Within r2SCAN on r2SCAN+rVV10 geometries, a surface Hf atom (bonded to 7 O, and to F of the adsorbate; 4.5 Å below the adsorbate-free surface's top heavy atom) beside reacted ClF3 (split into ClF2 (on Hf) and F (on Hf)) on amorphous HfO2 with 6.7 F per nm² (coverage 0.84 per nm²) (remark: one small patch, and a learned potential made the glass; the surface is metastable, as it has a lower form; other products may be lower) is found to have an atoms-in-molecules (AIM) charge on Hf in the ground state of 2.64 e and a net Bader charge of the core-ionized hafnium atom, core-hole charge included of 2.79 e.